Compound; System; Method; dNN(K–F) at q = 0 [Å]; Δr(K) from the lattice site, q = 0 [Å]
alpha-CaF2; point defect K_Ca; r²SCAN; 2.49; 0.06